DFT results

r2SCAN+rVV10 gives fcc scandium(II) hydride a density of electronic states g(E) within roughly 0.2 eV on either side of the Fermi level of 0.223 states/eV per atom and an average Fermi velocity of 5.953 10⁵ m/s.
r2SCAN+rVV10 predicts that a sheet of SnBiSbSe4 (R3m) (1 layer) (remark: doubtful) has an ionization potential (IP) of 5.70 eV.
DFT (PBE) predicts that CdGeN2 (P3m1) has a density of electronic states g(E) within roughly 0.2 eV on either side of the Fermi level of 0.128 states/eV per atom.
DFT-LDA predicts that a two-dimensional crystal of WMoSe$_{4}$ (Pmma, #51) (2L) has an electron affinity of 4.18 eV.